DFT (LDA) gives InGaNSb [P3m1] (-2% biaxial strain in the (0001) plane) a density of states within about 0.2 eV of the Fermi level of 0.238 states/eV per atom and a mean in-plane stress, positive in tension of -2.887 GPa.